r2SCAN+U predicts that triclinic Ta6Ti3O14 (P-1, #2) has a bulk modulus of 168 GPa.
DFT-r2SCAN gives Ca2FeMo3O12 (I41/a) a bulk modulus of 93 GPa.
r2SCAN+rVV10 predicts that rhombohedral In2Sb2Te5 (R-3m, #166) has a bulk modulus of 27 GPa.
DFT (LDA) predicts that TlSb2O6 (P-31m) has a bulk modulus of 107 GPa.
r2SCAN+U predicts that rhombohedral MoFeO3 (R-3, #148) has a bulk modulus of 209 GPa.
DFT-PBEsol gives La2Y (I4/mmm) a bulk modulus of 31 GPa.
r2SCAN+rVV10 predicts that rhombohedral La2Ba3Ge2S4 (R-3m, #166) has a bulk modulus of 59 GPa.
r2SCAN+rVV10 predicts that orthorhombic PbSr2BaTe4 (Pmmm, #47) has a bulk modulus of 37 GPa.
DFT-r2SCAN predicts that cubic ordered Cu3Ge0.5Si0.5 (Fm-3m, #225) has a bulk modulus of 153 GPa.
r2SCAN+U predicts that monoclinic CuPbTlGeO4 (P21/c, #14) has a bulk modulus of 17 GPa.
r2SCAN+rVV10 predicts that trigonal Y3SrTe3I2 (P3m1, #156) has a bulk modulus of 31 GPa.
r2SCAN+rVV10 predicts that tetragonal ZnCuPd5H3 (I4mm, #107) has a bulk modulus of 173 GPa.
DFT-r2SCAN predicts that tetragonal Tc2MgB2 (P4/mbm, #127) has a bulk modulus of 254 GPa.
DFT-r2SCAN predicts that W3Ni3B2 (P-62m) has a bulk modulus of 308 GPa.
r2SCAN+U predicts that monoclinic W3Ca2O8 (Cm, #8) has a bulk modulus of 147 GPa.
r2SCAN+U predicts that RbCrVO3F3 (P3) has a bulk modulus of 50 GPa.
r2SCAN+D4 gives Sc2HfH6 (P-3m1) a bulk modulus of 120 GPa.
DFT-r2SCAN predicts that tetragonal Ru2Si (I4/mmm, #139) has a bulk modulus of 288 GPa.
r2SCAN+rVV10 predicts that monoclinic AlGaAgNaO4 (P21, #4) has a bulk modulus of 101 GPa.
DFT-r2SCAN gives Ni2Ga3 (P-3m1) a bulk modulus of 144 GPa.
DFT-r2SCAN predicts that tetragonal ordered Hg0.5Zn0.5SnP2 (I-4, #82) has a bulk modulus of 70 GPa.
DFT-r2SCAN predicts that CsRu2P2 (I4/mmm) has a bulk modulus of 58 GPa.
r2SCAN+U predicts that tetragonal CuSiBO4 (I-4, #82) has a bulk modulus of 138 GPa.
DFT-r2SCAN predicts that AlHf6O9N3 (R3) has a bulk modulus of 226 GPa.